First-principles data

Q: What does r2SCAN+U give for γ-manganese(IV) oxide (C2/m) (temperature: 600 K)?
A: The frequency at 50% cumulative lattice thermal conductivity for 100 nm grains is 166 cm^-1 and the frequency at 90% cumulative lattice thermal conductivity for 100 nm grains is 343 cm^-1.

Q: What does r²SCAN give for fergusonite ytterbium orthoniobate (remark: without LO-TO splitting)?
A: The highest phonon wavenumber at q = 0 (without LO–TO splitting) is 803 cm^-1.

Task: estimate the r2SCAN+rVV10 result for LaAgTe₂ (P2₁/c) (temperature: 300 K).
Answer: third-order anharmonic force in classically sampled thermal configurations as a percent of the harmonic force 22, four-phonon percentage of the total scattering rate of heat-carrying phonons 10 and percentage contribution of tunneling to thermal conductivity 18

Q: What does r2SCAN+rVV10 give for diholmium triselenide (Ho₂Se₃) (Fddd)?
A: The rms vibrational amplitude of holmium along a single axis at T = 0 K is 0.035 Å and the rms vibrational amplitude of selenium along a single axis at T = 0 K is 0.042 Å.